Computed values

Task: estimate the LDA result for LaRu2Cd2B [P4/mmm, no. 123] (biaxially strained by +4.5% in the (001) plane).
Answer: computed bandgap 0.00 eV

Q: What does PBE+D3(BJ) give for ScNbP2I2 [P2/m]?
A: The computed bandgap is 0.00 eV.

Q: What does PBEsol give for a sheet of VWS2Se2 (+1% uniaxial strain in its plane, at right angles to a shortest lattice vector)?
A: The computed bandgap is 0.00 eV.

Q: What does GW (G0W0 from LDA) give for ZrPtSi [F-43m, no. 216] (biaxially strained by -1% in the (001) plane)?
A: The computed bandgap is 1.60 eV.

Q: What does HSE06 give for CuInGeSe4 [I-4, no. 82]?
A: The computed bandgap is 1.74 eV.
Experiment gives CuInGeSe4 (tetragonal) a band gap of 1.26 eV.

Task: estimate the GW (G0W0 from PBE) result for ordered Sn0.5Ge0.5Se [Pmn2_1, no. 31] (biaxially strained by -1.5% in the (010) plane).
Answer: computed bandgap 0.35 eV

Task: estimate the HSE06@PBE result for Ge5SiN8 [R-3m].
Answer: computed bandgap 3.26 eV

Q: What does LDA (VWN) give for In2PI [P-6m2, no. 187]?
A: The computed bandgap is 0.72 eV.